[PBEsol ΔSCF on r2SCAN+rVV10 geometries] clean Co(0001) surface, surface Co atom (bonded to 9 Co, and to O of the adsorbate; 0.1 Å above the adsorbate-free surface's top heavy atom) beside reacted WOCl4 (split into Cl3OW (on Co) and Cl (on Co)), coverage 1.19 per nm² (remark: its lab check passed, but had no case like this; other products may be lower; about the mean of a spin-split line): core-level Co 2p3/2 binding-energy shift (relative to the substrate's own line) = -0.10 eV